Relaxed structures from a DFT study of a free-standing 1.24 nm thick (100) film of Nb3Al (Pm-3n); 9 atomic layers, both faces Al/Nb-terminated

They can include metastable forms, forms that only their symmetry keeps from distorting, and reference structures, such as a clean host or a free molecule. Many lattices were held, and may come from another functional.

A film (5 Al and 14 Nb atoms), relaxed in PBEsol:
19
Lattice="5.2049 0 0 0 5.2049 0 0 0 25.4" pbc="T T F"
Al 0 0 7.605
Nb 2.602 1.319 7.766
Nb 2.602 3.886 7.766
Nb 0 2.602 8.755
Nb 1.31 0 10.112
Nb 3.895 0 10.112
Al 2.602 2.602 10.207
Nb 0 2.602 11.447
Al 0 0 12.7
Nb 2.602 1.279 12.7
Nb 2.602 3.926 12.7
Nb 0 2.602 13.953
Al 2.602 2.602 15.193
Nb 1.31 0 15.288
Nb 3.895 0 15.288
Nb 0 2.602 16.645
Nb 2.602 1.319 17.634
Nb 2.602 3.886 17.634
Al 0 0 17.795

A film (5 Al and 14 Nb atoms, net moment 0.4 μB), relaxed in r2SCAN:
19
Lattice="5.2049 0 0 0 5.2049 0 0 0 25.4" pbc="T T F"
Al 0 0 7.547
Nb 2.602 1.331 7.676
Nb 2.602 3.874 7.676
Nb 0 2.602 8.686
Nb 1.304 0 10.075
Nb 3.901 0 10.075
Al 2.602 2.602 10.16
Nb 0 2.602 11.432
Al 0 0 12.7
Nb 2.602 1.302 12.7
Nb 2.602 3.903 12.7
Nb 0 2.602 13.968
Al 2.602 2.602 15.24
Nb 1.304 0 15.325
Nb 3.901 0 15.325
Nb 0 2.602 16.714
Nb 2.602 1.331 17.724
Nb 2.602 3.874 17.724
Al 0 0 17.853
